{"formula": "LiMgPd intermetallic", "sg": "No. 99", "xc": "r²SCAN", "density ρ [g/cc]": 4.65, "energy above the lowest-energy combination of other phases [meV per atom]": 33, "cohesive energy (E_coh) [eV per atom]": 2.91, "DOS(E_F) [per eV per atom]": 0.36}
{"formula": "AcCuSi", "sg": "I41md", "xc": "r²SCAN", "formation energy per atom [eV per atom]": -0.57}
{"formula": "SrGaO4B", "sg": "No. 56", "xc": "r²SCAN", "shallow-donor binding energy in the hydrogenic effective-mass approximation [meV]": 207.00, "hydrogenic donor radius [angstrom]": 5.3, "total (electronic + ionic) dielectric constant ε_0 for screening of a point charge": 7.3}
{"formula": "lanthanum copper germanide LaCu2Ge2", "sg": "No. 139", "xc": "r²SCAN", "magnetization M [μ_B/atom]": 0.00}
{"formula": "Na–O pair in the 400 nm Ga15In21N36 layer doped at 1×10¹⁷ cm⁻³", "xc": "VASP (PBE+U)", "defect energy level relative to the valence band maximum [eV]": 0.8895, "log10(τ_SRH) [s]": -9.04, "voltage at open circuit [V]": 0.925, "log₁₀ of the current density under dark conditions [A/cm²]": -10.6}
{"formula": "SiO2: α-quartz with 1 F, 1 N and 3 H added, in charge state −1, structure 443a34", "xc": "Our DFT code (PBEsol)", "E − E_start [eV]": -0.89}
{"formula": "Ga-doped (10^20 cm⁻³) SiGe with x_Ge = 35% and a growth temperature of 400 °C", "xc": "Our DFT code (r2SCAN)", "log10 of the hole concentration in cm⁻³": 20.00, "acceptor ionization energy [eV]": 0.0288, "supersaturation of the dopant [eV]": 0.125}
{"formula": "yttrium indium telluride YIn3Te4", "sg": "No. 221", "case": "(111) facet", "xc": "r2SCAN+rVV10", "specific surface energy [J/m2]": 0.43}
{"formula": "MoSe2:Nb (N_Nb = 10^17.6 cm⁻³, T_growth = 1100 °C, anion share = 0.6)", "xc": "VASP (PBEsol)", "log10 of the hole concentration in cm⁻³": 17.42, "acceptor ionization energy [eV]": 0.0840, "log10 of the solubility limit in cm⁻³": 21.17, "supersaturation of the dopant [eV]": -1.55}
{"formula": "Sc2AgPTe2", "sg": "No. 160", "xc": "r2SCAN+rVV10", "formation energy per atom [eV per atom]": -1.11}
{"formula": "Na2ScO2F", "sg": "P-3m1", "xc": "GW (G0W0@r2SCAN)", "calculated energy band gap [eV]": 7.29}
{"formula": "NdNiAl4", "sg": "Cmcm", "xc": "r²SCAN", "formation energy per atom [eV per atom]": -0.57}
{"formula": "Ge, doped with 10^20.15 cm⁻³ Ga, grown at 900 °C", "xc": "Our DFT code (r2SCAN)", "log10 of the hole concentration in cm⁻³": 20.15, "log10 of the solubility limit in cm⁻³": 20.94}
{"formula": "GaAs (thickness 1 um, dopant conc. 2E+15 cm-3)", "xc": "VASP (mBJ)", "remark": "an upper limit", "decimal logarithm of the current density due to tunnelling at breakdown [A/cm²]": -20}
{"formula": "cesium calcium magnesium chloride Cs2CaMgCl6", "sg": "No. 164", "xc": "r2SCAN+rVV10", "magnetization M [μ_B/atom]": 0.00}
{"formula": "Hf2GeS6", "sg": "No. 164", "xc": "r2SCAN+rVV10", "density ρ [g/cc]": 5.35, "energy above the lowest-energy combination of other phases [meV per atom]": 59, "cohesive energy (E_coh) [eV per atom]": 5.27}